Computed values

We ran transition-state theory on ωB97M-V//r²SCAN+rVV10 on the reaction H* + H* → H2(g) (recombinative desorption) at two top atoms that face each other across a trough (In-H and As-H) on otherwise adsorbate-free InAs(110) surface (1.57 nm² slab cell) (remark: r2SCAN+rVV10 missed its lab check on barriers) and found that its log10 of k in 1/s for the activated step at a temperature of 400 °C is 5.9, its log10 of k in 1/s for the activated step at a temperature of 550 °C is 7.2 and its log10 of k in 1/s for the activated step at a temperature of 700 °C is 8.1.
We ran PBEsol on HSE06 geometries on the B–P complex (B_Si–P_Si) in zircon-type HfSiO4 (charge +1, spin 1/2, about Cs symmetry, nucleus: O with 1 B at 1.62 Å and 2 Hf at 2.32 to 2.36 Å, with the most spin) and found that its isotropic part of the ¹⁷O hyperfine tensor is -24.1 MHz, its ¹⁷O anisotropic HFCC A_aniso (A∥ = A_iso + 2A_aniso) is -86.6 MHz, its eQV_zz/h at the ¹⁷O nucleus is -7.48 MHz and its ∫(ρ↑ − ρ↓) dV over the atom's Voronoi cell is 0.589 electrons.